DFT results

r2SCAN meta-GGA gives orthorhombic YZrRh (Pmmn) a volume per atom of 22 Å^3/atom.